## amorphous gallium zinc oxide with an atomic Ga:Zn ratio of 2:1, O atom (bonded to 3 Ga and 1 Zn; 3.31 Å from the defect) at an O vacancy (charge +2; the missing O was bonded to 2 Ga and 1 Zn; nearest metals Ga at 1.9 Å, Ga at 2.2 Å, Zn at 2.5 Å, Ga at 3.4 Å and Ga at 3.5 Å)
r²SCAN results
remark: such values missed their lab check; a learned potential made the glass
quadrupole coupling C_Q of ¹⁷O: 2.31 MHz
field-gradient asymmetry η: 0.89

## amorphous In-Ga-Zn oxide (In:Ga:Zn = 1:4:1), O atom (bonded to 2 In and 2 Ga; 3.41 Å from the defect) at interstitial H (charge -1; as a hydroxyl; nearest metals Zn at 2.3 Å, Ga at 2.3 Å, In at 2.5 Å, Ga at 2.8 Å and Ga at 3.0 Å)
LAK on r2SCAN geometries results
remark: such values missed their lab check; a learned potential made the glass; metals trap two of the electrons, and in HSE06 such forms are almost never as stable as charge +1
quadrupole coupling C_Q of ¹⁷O: 3.79 MHz

## amorphous In-Ga oxide (In:Ga = 1:1), O atom (bonded to 3 Ga; 1.77 Å from the defect) at interstitial H (charge -1; as a hydroxyl; nearest metals Ga at 2.3 Å, Ga at 2.5 Å, In at 2.6 Å, Ga at 2.6 Å and In at 2.9 Å)
r²SCAN results
remark: such values missed their lab check; a learned potential made the glass; metals trap two of the electrons, and in HSE06 such forms are almost never as stable as charge +1; includes a lasting rearrangement of the glass
quadrupole coupling C_Q of ¹⁷O: 3.95 MHz
field-gradient asymmetry η: 0.80

## amorphous In-Ga-Zn oxide (In:Ga:Zn = 4:1:1), O atom (bonded to 3 In and 1 Ga; 3.70 Å from the defect) at interstitial H (charge +1; as a hydroxyl; nearest metals In at 2.4 Å, In at 2.6 Å, In at 2.7 Å, Ga at 2.8 Å and Ga at 2.8 Å)
r²SCAN results
remark: such values missed their lab check; a learned potential made the glass; includes a lasting rearrangement of the glass
quadrupole coupling C_Q of ¹⁷O: 2.95 MHz
field-gradient asymmetry η: 0.78

## amorphous Ga-Zn oxide (Ga:Zn = 1:1), O atom (bonded to 1 Ga and 2 Zn; 3.05 Å from the defect) at an O vacancy (charge +2; the missing O was bonded to 1 Ga and 3 Zn; nearest metals Ga at 2.2 Å, Zn at 2.7 Å, Zn at 2.8 Å, Zn at 2.8 Å and Zn at 3.1 Å)
LAK on r2SCAN geometries results
remark: such values missed their lab check; a learned potential made the glass; includes a lasting rearrangement of the glass
quadrupole coupling C_Q of ¹⁷O: 6.20 MHz

## amorphous indium gallium oxide with an atomic In:Ga ratio of 1:5, O atom (bonded to 1 In and 2 Ga; 3.33 Å from the defect) at an O vacancy (charge +2; the missing O was bonded to 1 In and 2 Ga; nearest metals In at 1.9 Å, Ga at 2.0 Å, Ga at 2.6 Å, Ga at 2.7 Å and In at 3.3 Å)
LAK on r2SCAN geometries results
remark: such values missed their lab check; a learned potential made the glass; includes a lasting rearrangement of the glass
quadrupole coupling C_Q of ¹⁷O: 5.58 MHz

## amorphous indium gallium oxide with an atomic In:Ga ratio of 1:2, O atom (bonded to 2 In and 1 Ga; 2.94 Å from the defect) at an O vacancy holding one H (charge -1; as H on metal; the missing O was bonded to 2 In and 1 Ga; nearest metals Ga at 1.6 Å, In at 2.4 Å, In at 2.5 Å, Ga at 3.2 Å and Ga at 3.4 Å)
LAK on r2SCAN geometries results
remark: such values missed their lab check; a learned potential made the glass; metals trap two of the electrons, and in HSE06 such forms are almost never as stable as charge +1; includes a lasting rearrangement of the glass
quadrupole coupling C_Q of ¹⁷O: 4.65 MHz

## amorphous Ga-Zn oxide (Ga:Zn = 5:1), O atom (bonded to 1 Ga and 3 Zn; 2.92 Å from the defect) at an O vacancy holding one H (charge -1; as H on metal; the missing O was bonded to 2 Ga and 2 Zn; nearest metals Zn at 1.6 Å, Ga at 1.8 Å, Ga at 2.1 Å, Zn at 2.2 Å and Ga at 3.2 Å)
LAK on r2SCAN geometries results
remark: such values missed their lab check; a learned potential made the glass; metals trap two of the electrons
quadrupole coupling C_Q of ¹⁷O: 3.78 MHz